First-principles data

F3 V1 (space group Pm$\bar{3}$m) by optB88-vdW → theoretical band-gap energy 0.0 eV
S1 Sb2 Se1 Te1 (space group Cc) by LDA (remark: doubtful: it relaxed to a cell whose proportions differ from the given one's by over 8%) → theoretical band-gap energy 0.3 eV
Pd1 Pt2 Sc1 (space group P4/mmm) by HSEsol → theoretical band-gap energy 0.0 eV
Ag1 In1 S2 (space group C2/m) by r2SCAN+D3(BJ)-ATM → theoretical band-gap energy 1.4 eV [experiment: Ag1 In1 S2 (tetragonal chalcopyrite, I-42d): band gap 1.87 eV]
In1 Lu1 Se2 (space group R$\bar{3}$m) by LDA → theoretical band-gap energy 0.3 eV
In3Ga4P6As (space group R3m), -3% biaxial strain in the (0001) plane by r2SCAN → theoretical band-gap energy 1.2 eV
Cr1 F6 Mg1 (space group R$\bar{3}$) by PBEsol → theoretical band-gap energy 0.0 eV
Bi1 In4 O12 Sb3 (space group Pm) by HSE12 → theoretical band-gap energy 3.4 eV